formula, case, theory, remark, result
reaction Ir(EtCp)(chd)* → Ir(cyclo[CH2CHCHCHCHCH])(EtCp)* + H* on Ir(111) precovered with 5.6 NH per nm², "1.61 nm² cell, chd: 1,3-cyclohexadiene", r2SCAN+rVV10//rev-vdW-DF2, the same calculation in rev-vdW-DF2 missed its lab check on clean surfaces' barriers; the layer rearranges into a lower form than its reference; counts from the reactant's rearranged layer; the search may have missed a lower arrangement of the layer, activation energy from the adsorbed reactant 1.08 eV
CH3CH2OH* → CH2CH2OH* + H* on Ru(0001) with 0.6 p-cymene molecules per nm² preadsorbed, "1.59 nm² cell, cymene: p-cymene", rev-vdW-DF2, this method missed its lab check on clean surfaces' barriers, activation energy from the adsorbed reactant 0.67 eV; reverse reaction barrier with respect to separately adsorbed products 0.79 eV
reaction Rh(cod)(Cp)* → Rh(Cp)* + cod* on Rh(211) precovered with 11.2 H per nm², "1.78 nm² cell, cod: 1,5-cyclooctadiene", r2SCAN+rVV10//rev-vdW-DF2, "the same calculation in rev-vdW-DF2 missed its lab check on clean surfaces' barriers; an adsorbate's ring lies on the surface, and has nearly left its metal; DFT didn't follow the whole path; the slab's lower magnetic state isn't used", activation energy from the adsorbed reactant 1.77 eV
the reaction MoO2I2* → MoO2I* + I* on Mo(111), -, r2SCAN+rVV10//rev-vdW-DF2, the same calculation in rev-vdW-DF2 missed its lab check; a bond is so stretched that an adsorbate may be little more than its pieces; it probably has a faster way to split, activation energy from the adsorbed reactant 0.58 eV